First-principles data

r²SCAN+rVV10 run on RuWO6 (P2) finished: volume per atom = 12 Å3/atom
r²SCAN+rVV10 run on ruthenium palladium antimonide Ru2Pd3Sb5 (Pnma) finished: volume per atom = 19 Å3/atom
r²SCAN run on yttrium gold ruthenium oxide YAuRu2O6 (P-1) finished: volume per atom = 13 Å3/atom
r²SCAN run on calcium manganese germanide CaMn3Ge (I4/mmm) finished: volume per atom = 19 Å3/atom